Computed values

When K3PbIrO6 [R-3c] is calculated with r2SCAN, the in-plane electron effective mass m*ab is 21 m_0 and the effective electron mass in the c direction is 5.2 m_0. We ran r2SCAN on Pt2AuZn8 [Immm] and found that its ρλ figure of merit along the worst transport axis is 17.4 ×10⁻¹⁶ Ω m². We ran r2SCAN on Ni6SiSb [P4/mmm] and found that its Ni–Ni nearest-neighbor distance is 2.44 Å, its nearest-neighbour bond length d(Ni–Si) is 2.44 Å and its nearest-neighbour bond length d(Ni–Sb) is 2.54 Å. When LiFePt6 [Fm-3m] is calculated with r2SCAN, the electric field gradient Vzz at Li is 0.00 ×10²¹ V/m² and the electric field gradient Vzz at Fe is 0.00 ×10²¹ V/m². When AgAuTa2S4 [P-3m1] is calculated with r2SCAN, the second-order elastic constant C11 is 176 GPa, the second-order elastic constant C12 is 45.4 GPa, the second-order elastic constant C13 is 69.0 GPa, the second-order elastic constant C33 is 328 GPa, the second-order elastic constant C44 is 14.9 GPa and the second-order elastic constant C14 is 0.1 GPa. We ran r2SCAN on Zr3Te [I-4] and found that its electric field gradient Vzz at Te is 5.37 ×10²¹ V/m² and its asymmetry parameter of the electric field gradient at Te is 0.80. When AgBiFe2O6(O2) [P1] is calculated with r2SCAN+U, the Fe 3d electron count per atom (filled states) is 5.7, the occupied Fe 3d band center relative to the valence band maximum is -5.79 eV, the O 2p electron count per atom (filled states) is 4.8 and the occupied O 2p band center relative to the valence band maximum is -3.54 eV. When Ag3SnP7 [P21/m] is calculated with r2SCAN, the electron DOS effective mass is 0.79 m_0, the effective density of states in the conduction band at room temperature is 1.8e+19 cm⁻³, the gap to the next-higher conduction band is 0.38 eV, the mh is 0.66 m_0, the valence-band density-of-states effective mass is 1.2 m_0 and the valence-band effective DOS at room temperature is 3.2e+19 cm⁻³.